| compound | symmetry | method | ε″ (interband, 3 eV) | ε″ (interband, 5 eV) |
|---|---|---|---|---|
| Mg2Ir3PdSi4 | P-4m2 | r2SCAN | 9.4 | 6.3 |